Calculated properties

Task: estimate the PET-OMAD-S (machine-learned potential) result for magnesium gallium nitride (Mg4Ga2N) [I4_1/amd].
Answer: lowest q = 0 optical phonon frequency ν_opt (minus sign if imaginary) 77.74 cm-1